DFT results

niobium vanadium carbide (NbVC) (space group Cmmm) was studied in r2SCAN, where its formation energy from the elements equals -0.54 eV per atom. Within LDA, hafnium vanadium nitride (Hf3VN4) (space group P-6m2) is found to have a formation energy from the elements of -1.83 eV per atom. Within r2SCAN, calcium antimonide (CaSb2) (space group P21/m) is found to have a formation energy from the elements of -0.72 eV per atom. Within HSE06, RbLi2Bi (space group R-3m) (remark: doubtful: it includes the strain energy of another functional's geometry) is found to have a formation energy from the elements of -0.57 eV per atom. GaAl2As2Sb (space group Imm2) was studied in PBEsol+D3(BJ), where its formation energy from the elements equals -0.24 eV per atom. Within vdW-DF3-opt2, palladium antimonide (PdSb2) (space group Pnnm) is found to have a formation energy from the elements of -0.31 eV per atom. Within PET-OMat-S (machine-learned potential), Ga5Sb3Te3 (space group Pmm2) is found to have a formation energy from the elements of -0.22 eV per atom. HfZr2B6 (space group P6/mmm) was studied in optB86b-vdW, where its formation energy from the elements equals -1.06 eV per atom. strontium indium aluminum telluride (SrInAlTe4) (space group P4/nbm) was studied in LDA (remark: doubtful: it includes the strain energy of another functional's geometry), where its formation energy from the elements equals -0.75 eV per atom. intermetallic Fe2Al3 (space group P-3m1) was studied in RPA@PBEsol (remark: not the ground state; doubtful: it includes the strain energy of another functional's geometry), where its formation energy from the elements equals -0.21 eV per atom. Cu1 In1 Se1 Si1 Te3 (space group P1) was studied in LDA, where its formation energy from the elements equals -0.20 eV per atom. Within LDA, ZnHg3Te4 (space group P-43m) is found to have a formation energy from the elements of -0.21 eV per atom. Ba3 O9 Pb1 Sn1 Zr1 (space group P3m1) was studied in MACE-MPA-0 (machine-learned potential), where its formation energy from the elements equals -2.52 eV per atom. C2 Mo3 N3 Ta2 (space group P-6m2) was studied in vdW-DF-cx, where its formation energy from the elements equals -0.65 eV per atom. MgCd2Se3 (space group Cmc21) was studied in PBEsol, where its formation energy from the elements equals -0.78 eV per atom. Within PBEsol, lithium beryllium arsenide (LiBeAs) (space group P4/nmm) is found to have a formation energy from the elements of -0.49 eV per atom. Within RPA@r2SCAN, lithium gallium rhodium oxide (Li2GaRhO4) (space group P2/m) is found to have a formation energy from the elements of -1.83 eV per atom. Li4OI2 (space group I4/mmm) was studied in SevenNet-0 (machine-learned potential), where its formation energy from the elements equals -1.52 eV per atom. SrBaNBr (space group R-3m) was studied in WC (remark: doubtful: it includes the strain energy of another functional's geometry), where its formation energy from the elements equals -1.38 eV per atom. Within PET-OMat-S (machine-learned potential), ZrNb3C2N2 (space group P4/mmm) is found to have a formation energy from the elements of -0.88 eV per atom. calcium lanthanum silver sulfide (CaLaAgS3) (space group P21/m) was studied in rSCAN (remark: doubtful: it includes the strain energy of another functional's geometry), where its formation energy from the elements equals -1.86 eV per atom. Within PBEsol, LaAsO4 (space group I41/amd) is found to have a formation energy from the elements of -2.45 eV per atom. In the lab, LaAsO4 (P21/c) shows a formation enthalpy of -1556.9 kJ/mol (298 K). cesium potassium chloride (Cs2KCl3) (space group P-3m1) was studied in PET-MAD-S 1.6 (machine-learned potential), where its formation energy from the elements equals -2.25 eV per atom. intermetallic YSc3Ag4 (space group Im-3m) was studied in vdW-DF-cx (remark: doubtful: it includes the strain energy of another functional's geometry), where its formation energy from the elements equals -0.31 eV per atom. tin lead germanide (SnPbGe2) (space group Pmc21) was studied in PBEsol, where its formation energy from the elements equals 0.18 eV per atom. Mg3 Se2 Te3 Zn2 (space group R3m) was studied in HSE06, where its formation energy from the elements equals -0.96 eV per atom. Within r2SCAN+D3(BJ), I1 Te1 Y1 (space group Pmmn) is found to have a formation energy from the elements of -1.80 eV per atom. intermetallic Mo6AlSn (space group Pm-3) was studied in HSE06, where its formation energy from the elements equals -0.09 eV per atom. Within BEEF-vdW, LiAgAl2Te3Se (space group Cm) is found to have a formation energy from the elements of -0.59 eV per atom. Within LDA, Hf2NbRh6Zn3 (space group Immm) (remark: doubtful: it includes the strain energy of another functional's geometry) is found to have a formation energy from the elements of -0.72 eV per atom. Within HSE06, intermetallic NaPd2 (space group Fd-3m) is found to have a formation energy from the elements of -0.22 eV per atom. Within r2SCAN, intermetallic Mo2PtNi (space group Pmm2) is found to have a formation energy from the elements of -0.15 eV per atom.